Computed values

compound	space group	theory	energy separation between the two highest valence bands [eV]
monoclinic K₂Li₂PbO₄	C2/m	r2SCAN	0.03
Lu2Ta2O7Cl2	C2/m	r2SCAN	0.13
trigonal TlAgTeBr₆	P312	r2SCAN+rVV10	0.30
monoclinic BaCu₂F₈	C2	r2SCAN	0.26
orthorhombic Bi(SO₄)F	Pnma	r2SCAN	0.00
RbHg2BSe4	I222	r2SCAN+rVV10	0.27
monoclinic HoTmO₂(OH)₂	Pm	r2SCAN	0.38
trigonal Rb₃CaZn₂F₉	P3̄m1	r2SCAN	0.00
SrLa2SnO6	R3	r2SCAN	0.06
LaSbF8	P21/m	r2SCAN	0.00
Sr2Nb2O7	C2/m	r2SCAN	0.20
monoclinic LiBa₂AlO₄	P2₁/m	r2SCAN	0.07
C24H28LiN8S4Sm	I-4	r2SCAN+rVV10	0.06
triclinic C₇H₅Cl₅OTi	P1̄	r2SCAN+rVV10	0.04
tetragonal AcCuOS	P4/nmm	r2SCAN	0.00
rhombohedral Na₄AgAt₅	R3̄m	r2SCAN+rVV10	0.00